{"formula": "L12 Pt3Sn", "sg": "Pm-3m", "case": "+2% biaxial strain in the (001) plane", "xc": "r2SCAN meta-GGA", "lowest ω_opt(Γ) (< 0 if imaginary) [cm^-1]": 69.36}
{"formula": "beta-PbO", "sg": "Pbcm", "case": "+1% biaxial strain in the (100) plane, other dimensions held", "xc": "r²SCAN+rVV10", "mean NN distance [angstrom]": 2.225, "shortest O–X distance (X in the first shell) [angstrom]": 2.225, "maximum first-shell O–neighbour separation r_max [angstrom]": 2.483}
{"formula": "orthorhombic Cu2HgTiSe2Te2", "sg": "Fmm2", "xc": "HSE06 hybrid DFT", "calculated energy gap [eV]": 0.71}
{"formula": "GaInAsN", "sg": "P3m1", "xc": "DFT-LDA", "calculated energy gap [eV]": 0.00}
{"formula": "tetragonal ordered Sn0.25Si0.25Ge0.5", "sg": "P-4m2", "case": "-2.25% biaxial strain in the (001) plane", "xc": "PBEsol on HSE06 bands + SOC", "300 K electron mobility averaged over x, y and z [cm2/V·s]": 386.9, "electron mobility μ_n (avg. in strained plane, T = 300 K) [cm2/V·s]": 307.3, "300 K electron mobility, perpendicular to the plane of strain [cm2/V·s]": 546.1, "in-plane averaged hole mobility μ_h (strained plane, T = 300 K) [cm2/V·s]": 4082}
{"formula": "orthorhombic La2ZnIn", "sg": "Pmm2", "xc": "SOGGA", "calculated energy gap [eV]": 0.00}
{"formula": "BaSrBi2O2S3", "sg": "Cm", "xc": "DFT (PBEsol)", "static dielectric constant κ": 39.6}
{"formula": "hexagonal Hf4ZnAlO2", "sg": "P-6m2", "xc": "r2SCAN meta-GGA", "E_form [eV per atom]": -1.31}
{"formula": "orthorhombic YSbO4", "sg": "Cmmm", "xc": "DFT-LDA", "volume [Å3/atom]": 12.8}
{"formula": "tetragonal YCuS2", "sg": "P-421m", "xc": "HSE06 hybrid DFT", "calculated energy gap [eV]": 2.30}
{"formula": "rhombohedral Bi2Te3", "case": "-2.4% uniaxial strain along [1-100]", "expt.": "unstrained Bi2Te3 (R-3m): highest zone-centre phonon = 134 cm⁻¹ (single crystal, 298 K, A1g Raman mode, bulk, Raman spectroscopy)", "xc": "PET-OMat-S+D3(BJ) (machine-learned potential)", "remark": "without LO-TO splitting", "highest-frequency Γ mode without LO–TO splitting [cm^-1]": 146}
{"formula": "tetragonal CsMg4PAs2", "sg": "P4/mmm", "case": "at 3 GPa", "xc": "r2SCAN meta-GGA", "volume [Å3/atom]": 24.2}